Simulation summary

Ga2Al3PAs4 in #160 by DFT (r2SCAN) → hole effective mass mh* harmonically averaged over directions 0.227 m₀
NaAg3Cl3Br in #123 by r²SCAN-L → hole effective mass mh* harmonically averaged over directions 0.636 m₀, excess enthalpy over a mechanical mixture of Pm-3m Na4Cl3Br and Pm-3m Ag4Cl3Br 1.090 meV per atom
Li2N3Br in #127 by optB88-vdW (remark: doubtful) → hole effective mass mh* harmonically averaged over directions 0.949 m₀
SbSeS in #8 by r²SCAN+rVV10 → hole effective mass mh* harmonically averaged over directions 0.527 m₀
Na2MoO2Te2 in #15 by DFT (PBEsol) (remark: doubtful) → hole effective mass mh* harmonically averaged over directions 1.081 m₀
PbB2ZrO6 in #148 by TASK → hole effective mass mh* harmonically averaged over directions 3.146 m₀
ordered Sn0.5Si0.5S2 in #82 by DFT (PBEsol) → hole effective mass mh* harmonically averaged over directions 0.769 m₀, Voigt–Reuss–Hill shear modulus 12.00 GPa, modulus of elasticity (Hill average) 29.72 GPa, elastic stiffness constant C11 35.72 GPa, elastic stiffness constant C12 -0.29 GPa
MgCd2WO6 in #146 by AM05 → hole effective mass mh* harmonically averaged over directions 2.379 m₀
SbInF6 in #148 by DFT (PBEsol) (remark: doubtful) → hole effective mass mh* harmonically averaged over directions 1.308 m₀
C6N6O3 in P63/m by rVV10 (remark: doubtful) → hole effective mass mh* harmonically averaged over directions 7.865 m₀
I3F in #36 by PBEsol+D3 → hole effective mass mh* harmonically averaged over directions 1.314 m₀
Ga2BP3 in #119, in the Al2BP3 lattice by DFT (PBEsol) → hole effective mass mh* harmonically averaged over directions 0.231 m₀